Compound, Case, Theory, Remark, Result
(001) silicon with a SiO2 overlayer, "Si dangling bond (backed by three Si, a model of the Pb1 centre) with added O near the interface, 0.7 Å into the Si from interface 2", HISS, "one site in one model; the site was built around H, so may be tight; a lower structure may be missing; the passivant also bonds to other atoms; the defect moves or rebonds away from this site; a nearby site is lower; not checked against measurements", "O binding energy at fixed charge state q = 0 (free-atom reference, positive = bound) 5.71 eV; O detachment energy to a free atom (electron chemical potential at Si midgap, positive if bound) 5.71 eV; O detachment energy to a free atom (electron chemical potential at the Si conduction band bottom, positive if bound) 5.58 eV"
N vacancy with added O near the interface of Al2O3 on GaN(0001), "1.5 Å into the GaN from interface 1, the Ga face, (0001), of GaN against Al2O3", DFT-HSE06, one site in one model; the defect moves or rebonds away from this site; includes a wider rearrangement of the stack; not checked against measurements, "O binding energy at fixed charge state q = +1 (free-atom reference, positive = bound) 6.73 eV; E_bind(O) (relative to the isolated atom, ε_F at the VBM of GaN, positive if exothermic) 3.75 eV; E_b vs. free O atom (E_F = E_v + E_g/2 in GaN, > 0 if bound) 6.73 eV; E_b vs. free O atom (E_F = E_c of GaN, > 0 if bound) 6.73 eV"
Si dangling bond (backed by two N and one O) with added O near the interface of Si4O5N2 on Si(001), 1.9 Å into the amorphous Si4O5N2 from interface 1, HISS, "one site in one model; the site was built around H, so may be tight; a lower structure may be missing; the passivant also bonds to other atoms; not checked against measurements", "O binding energy at fixed charge state q = -1 (free-atom reference, positive = bound) 7.92 eV; O detachment energy to a free atom (electron chemical potential at the Si valence band top, positive if bound) 4.65 eV; O detachment energy to a free atom (electron chemical potential at Si midgap, positive if bound) 6.06 eV; O detachment energy to a free atom (electron chemical potential at the Si conduction band bottom, positive if bound) 7.35 eV"
Si dangling bond (backed by two Si and one O) with added O near the interface of HfO2 on Si(001), "0.5 Å into the Si from interface 1, the upper (001) face of Si against HfO2", DFT-r2SCAN, "one site in one model; the site was built around H, so may be tight; a lower structure may be missing; the passivant also bonds to other atoms; not checked against measurements", "O binding energy at fixed charge state q = -1 (free-atom reference, positive = bound) 7.07 eV; O detachment energy to a free atom (electron chemical potential at the Si valence band top, positive if bound) 6.29 eV; O detachment energy to a free atom (electron chemical potential at Si midgap, positive if bound) 6.67 eV; O detachment energy to a free atom (electron chemical potential at the Si conduction band bottom, positive if bound) 7.04 eV"
N vacancy with added O near the interface of SiO2 on the polar faces of GaN, "1.3 Å into the GaN from interface 1, the Ga face, (0001), of GaN against SiO2", DFT-HSE06, one site in one model; the defect moves or rebonds away from this site; includes a wider rearrangement of the stack; not checked against measurements, "O binding energy at fixed charge state q = 0 (free-atom reference, positive = bound) 6.94 eV; O binding energy at fixed charge state q = -1 (free-atom reference, positive = bound) 6.95 eV; E_b vs. free O atom (E_F = E_c of GaN, > 0 if bound) 6.95 eV"
Si dangling bond (backed by two Ge and one O) with added O near the interface of HfO2/SiO2 on Si0.75Ge0.25(001) strained to Si, "0.4 Å into the Si0.75Ge0.25 from interface 4, the lower (001) face of Si0.75Ge0.25 against SiO2", DFT-HSE06, "one site in one model; the site was built around H, so may be tight; a lower structure may be missing; the passivant also bonds to other atoms; includes a wider rearrangement of the stack; not checked against measurements", "O binding energy at fixed charge state q = -1 (free-atom reference, positive = bound) 6.73 eV; E_bind(O) (relative to the isolated atom, ε_F at the VBM of Si0.75Ge0.25, positive if exothermic) 6.03 eV; E_b vs. free O atom (E_F = E_v + E_g/2 in Si0.75Ge0.25, > 0 if bound) 6.49 eV; E_b vs. free O atom (E_F = E_c of Si0.75Ge0.25, > 0 if bound) 6.73 eV"
a Si dangling bond (backed by three O) with added O near the interface of SiO2 on the polar faces of 4H-SiC, "4.6 Å into the amorphous SiO2 from interface 1, the Si face, (0001), of 4H-SiC against SiO2", DFT-HSE06, "one site in one model; the site was built around H, so may be tight; a lower structure may be missing; not checked against measurements", "O binding energy at fixed charge state q = 0 (free-atom reference, positive = bound) 4.98 eV; binding energy relative to an isolated O atom (positive if bound) with the Fermi level at the 4H-SiC valence band maximum 2.91 eV"